Simulation summary

According to r2SCAN, thallium gallium ditelluride (I4/mcm) has a clamped-ion dielectric permittivity ε(∞) of 11.75.
According to r2SCAN, C₂K₂O₅ (Amm2) has a clamped-ion dielectric permittivity ε(∞) of 2.27, a wavenumber of the lowest optical phonon at the Γ point of -69 cm⁻¹ and a top of the phonon spectrum at Γ with the LO–TO correction applied of 2433 cm⁻¹.
At the r2SCAN level, Ba₂Br₃CaCl₃ (P-62m) shows a clamped-ion dielectric permittivity ε(∞) of 3.40.
At the HSE06 level, hexagonal delafossite CuO₂Y shows a clamped-ion dielectric permittivity ε(∞) of 4.08, a wavenumber of the lowest optical phonon at the Γ point of 41 cm⁻¹ and a top of the phonon spectrum at Γ with the LO–TO correction applied of 728 cm⁻¹.
At the r2SCAN level, Ag₂Sn₂SrTe₄ (R-3m) shows a clamped-ion dielectric permittivity ε(∞) of 14.20.
According to r2SCAN, sodium trifluoroberyllate (Cc) has a clamped-ion dielectric permittivity ε(∞) of 1.67.
At the r2SCAN level, CaK₂O₄Zr (C2/m) shows a clamped-ion dielectric permittivity ε(∞) of 3.41, a wavenumber of the lowest optical phonon at the Γ point of 105 cm⁻¹, a top of the phonon spectrum at Γ with the LO–TO correction applied of 611 cm⁻¹, a lowest polar transverse optical phonon frequency ωTO of 105 cm⁻¹ and a birefringence in the static limit of 2.76.
According to r2SCAN, ClO₆TaTe₂ (R-3m) has a clamped-ion dielectric permittivity ε(∞) of 4.49.
At the r2SCAN level, BKMgO₃ (P2₁3) shows a clamped-ion dielectric permittivity ε(∞) of 2.37, a min. optical phonon freq. of 102 cm⁻¹, a top of the phonon spectrum at Γ with the LO–TO correction applied of 1393 cm⁻¹ and an inverse effective dielectric constant (1/ε∞ − 1/ε_0) of 0.251.
According to r2SCAN, BaBrHS (R3m) has a clamped-ion dielectric permittivity ε(∞) of 3.08.
According to r2SCAN, CdInLiS₂ (R3m) has a clamped-ion dielectric permittivity ε(∞) of 6.25, a min. optical phonon freq. of 42 cm⁻¹, a top of the phonon spectrum at Γ with the LO–TO correction applied of 344 cm⁻¹ and an in-phase vibration frequency of Li and its periodic replicas of 230 cm⁻¹.
According to r2SCAN, O₂₈P₈SiTh₃ (P1) has a clamped-ion dielectric permittivity ε(∞) of 2.69, a wavenumber of the lowest optical phonon at the Γ point of 37 cm⁻¹ and a top of the phonon spectrum at Γ with the LO–TO correction applied of 1293 cm⁻¹.
According to r2SCAN, AsFeTe (P2₁/c) has a clamped-ion dielectric permittivity ε(∞) of 21.35, a min. optical phonon freq. of 103 cm⁻¹, a top of the phonon spectrum at Γ with the LO–TO correction applied of 353 cm⁻¹, a maximum principal refractive index n_max of 4.73 and an average transverse effective charge of iron of -5.57 e.
At the PBEsol level, sodium metatantalate (R3c) shows a clamped-ion dielectric permittivity ε(∞) of 5.15, a wavenumber of the lowest optical phonon at the Γ point of 67 cm⁻¹, a top of the phonon spectrum at Γ with the LO–TO correction applied of 938 cm⁻¹ and an average frequency ω_avg of the polar lattice vibrations of 91 cm⁻¹.
According to r2SCAN, Al₂As₄CdSi (I-42m) has a clamped-ion dielectric permittivity ε(∞) of 9.58.
At the HSE06 level, Sr2BN2(N3) (C2/m) shows a clamped-ion dielectric permittivity ε(∞) of 2.99, a wavenumber of the lowest optical phonon at the Γ point of 86 cm⁻¹ and a top of the phonon spectrum at Γ with the LO–TO correction applied of 2241 cm⁻¹.
At the r2SCAN level, Cs2KSc3Hf2S10 (C2/m) shows a clamped-ion dielectric permittivity ε(∞) of 5.12.
At the r2SCAN level, calcium pyroniobate (Cc) shows a clamped-ion dielectric permittivity ε(∞) of 4.92, a wavenumber of the lowest optical phonon at the Γ point of 40 cm⁻¹, a top of the phonon spectrum at Γ with the LO–TO correction applied of 887 cm⁻¹, an ionic dielectric constant ε_ion of 113.2 and an average frequency ω_avg of the polar lattice vibrations of 79 cm⁻¹.
At the r2SCAN level, KBiO2 (C2/c) shows a clamped-ion dielectric permittivity ε(∞) of 3.95, a wavenumber of the lowest optical phonon at the Γ point of 66 cm⁻¹ and a top of the phonon spectrum at Γ with the LO–TO correction applied of 590 cm⁻¹.
According to r2SCAN, lithium hexafluoroniobate (R-3) has a clamped-ion dielectric permittivity ε(∞) of 2.30.
According to r2SCAN, NaAuTe (Cmcm) has a clamped-ion dielectric permittivity ε(∞) of 6.70.
According to r2SCAN, Li₂O₂Sn (P2₁/m) has a clamped-ion dielectric permittivity ε(∞) of 4.75.
At the r2SCAN level, B₂F₇Rb (P2₁) shows a clamped-ion dielectric permittivity ε(∞) of 1.80.
According to r2SCAN, CaSnTe2 (Pm) has a clamped-ion dielectric permittivity ε(∞) of 20.50.
At the r2SCAN level, Ag₃TaTe₄ (P-43m) shows a clamped-ion dielectric permittivity ε(∞) of 6.73.
At the r2SCAN level, Ca₃Ge₅MgO₁₄ (P321) shows a clamped-ion dielectric permittivity ε(∞) of 3.26, a min. optical phonon freq. of 73 cm⁻¹, a top of the phonon spectrum at Γ with the LO–TO correction applied of 877 cm⁻¹ and an inverse effective dielectric constant (1/ε∞ − 1/ε_0) of 0.244.
According to r2SCAN, UTi2TeO10 (C2/c) has a clamped-ion dielectric permittivity ε(∞) of 4.82, a wavenumber of the lowest optical phonon at the Γ point of 68 cm⁻¹, a top of the phonon spectrum at Γ with the LO–TO correction applied of 1008 cm⁻¹ and an average frequency ω_avg of the polar lattice vibrations of 146 cm⁻¹.
According to r2SCAN, KNO (C2/m) has a clamped-ion dielectric permittivity ε(∞) of 2.52, a wavenumber of the lowest optical phonon at the Γ point of -123 cm⁻¹ and a top of the phonon spectrum at Γ with the LO–TO correction applied of 1359 cm⁻¹.
At the r2SCAN level, CuORb (Cmcm) shows a clamped-ion dielectric permittivity ε(∞) of 3.67.
At the r2SCAN level, ClLi₃Mo₃Na₄O₁₂ (P-43n) shows a clamped-ion dielectric permittivity ε(∞) of 2.39, a wavenumber of the lowest optical phonon at the Γ point of 58 cm⁻¹, a top of the phonon spectrum at Γ with the LO–TO correction applied of 924 cm⁻¹ and an average frequency ω_avg of the polar lattice vibrations of 166 cm⁻¹.
At the r2SCAN level, HgNaS₃Y (P2₁/m) shows a clamped-ion dielectric permittivity ε(∞) of 5.46.
According to HSE06, BiKNb₂O₇ (P1) has a clamped-ion dielectric permittivity ε(∞) of 3.98, a wavenumber of the lowest optical phonon at the Γ point of 54 cm⁻¹ and a top of the phonon spectrum at Γ with the LO–TO correction applied of 1002 cm⁻¹.